Formula, Case, Theory, Remark, Result
a free-standing (001) film of 6 cation layers cut from polar orthorhombic (Pca21) Hf0.5Zr0.5O2, "polar axis c, Hf and Zr in alternate planes, with 3 H2O taken up on each face per 26 Å² cell, faces named by its polarization as cut", r2SCAN+rVV10, "not checked against measurements; the film left that phase as it relaxed, and what it became depends on the search", percentage change from bulk in the separation of cation layers 1 and 2 (labelled from the positively polarised face) 0.2 %; percentage change from bulk in the separation of cation layers 2 and 3 (labelled from the positively polarised face) -0.2 %; percentage change from bulk in the separation of cation layers 3 and 4 (labelled from the positively polarised face) 0.1 %; percentage change from bulk in the separation of cation layers 4 and 5 (labelled from the positively polarised face) -0.2 %; percentage change from bulk in the separation of cation layers 5 and 6 (labelled from the positively polarised face) 0.1 %
free-standing (211) slab of antipolar orthorhombic (Pbca) HfO₂ with 5 cation layers, "Miller indices referred to a 10.0 × 5.2 × 5.0 Å cell, under -3% biaxial strain, clean surfaces", r2SCAN+rVV10, this method missed its lab check, percent change in the distance between cation planes 1 and 2 with respect to the bulk (counting inward from each surface and averaging the two) 0.6 %; percent change in the distance between cation planes 2 and 3 with respect to the bulk (counting inward from each surface and averaging the two) 0.2 %
a free-standing (011) film of 8 cation layers cut from monoclinic (P21/c) ZrO2, with 3 HF taken up on each face per 38 Å² cell, r2SCAN+rVV10, not checked against measurements, percent change in the distance between cation planes 1 and 2 with respect to the bulk (counting inward from each surface and averaging the two) 4.3 %; percent change in the distance between cation planes 2 and 3 with respect to the bulk (counting inward from each surface and averaging the two) -1.8 %; percent change in the distance between cation planes 3 and 4 with respect to the bulk (counting inward from each surface and averaging the two) 3.0 %; percent change in the distance between cation planes 4 and 5 with respect to the bulk (counting inward from each surface and averaging the two) -1.0 %